{"formula": "orthorhombic Fe₅MnPd₄", "sg": "Cmmm", "xc": "PBEsol", "calculated energy gap [eV]": 0.00}